amorphous Al2O3, reaction Al-O + HF → Al-F + H-O of one molecule with one Al-O bond, at one 1.88 Å bond picked for a low transition state, with the attacked Al bonded to 5 O, and the leaving O to 3 Al at angles of 94° and 131° to the bond by r2SCAN on r2SCAN+rVV10 geometries (remark: barely checked against measurements; a learned potential made the glass; probably about 0.2 eV too low, to judge by coupled cluster on molecules; the search is unsure in glasses with a metal) -> TS energy (relative to the isolated molecule and bare glass) -0.38 eV
OH-terminated amorphous SiO2 (4.1 OH nm⁻²), reaction [C4H12NSi]* + Ru(PhEt)(Et-chd) → [C4H12NSi]Ru(PhEt)* + Et-chd (Ru(PhEt)(Et-chd) = (1-ethyl-1,4-cyclohexadiene)(ethylbenzene)ruthenium) at a full inhibitor layer of bis(dimethylamino)dimethylsilane (bound by SiMe2(NMe2)2 + H* → SiC4H12N* + C2H7N; 2.1 per nm²), 1.45 nm² cell by optB88-vdW//r2SCAN+rVV10 (remark: not checked against measurements; a spectator ligand has slipped on or left its metal; from a constrained structure, not a true saddle; one patch of a glass that a learned potential made; the slab has a lower form; the true top may be higher) -> transition-state energy referenced to the reactants at infinite separation 2.27 eV, activation barrier relative to the adsorbed state 3.48 eV
W (110), bare, reaction [C4H10N]* + MoCl5 → Cl* + [C4H10N]MoCl4* at a full inhibitor layer of butylamine (bound by BuNH2 → C4H10N* + ½ H2; 6.1 per nm²), less one molecule per cell,, 1.48 nm² cell by optB88-vdW//r2SCAN+rVV10 (remark: not checked against measurements; the top may be a constrained point on the way into the layer) -> transition-state energy referenced to the reactants at infinite separation -0.90 eV
OH-terminated amorphous HfO2 (6.7 OH nm⁻²), reaction [C6H5N]H* + Hf(NEtMe)4 → [C6H5N]Hf(NEtMe)3* + HNEtMe (Hf(NEtMe)4 = tetrakis(ethylmethylamido)hafnium) at a full inhibitor layer of aniline (bound by aniline + OH* → C6H6N* + H2O; 4.2 per nm²), less one molecule per cell,, 1.19 nm² cell by ωB97M-V//r2SCAN+rVV10 (remark: not checked against measurements; one patch of a glass that a learned potential made) -> transition-state energy referenced to the reactants at infinite separation 0.05 eV, ΔE_rxn (separated reactants → adsorbed products) -0.43 eV, energy of the separated products relative to the separated reactants -0.11 eV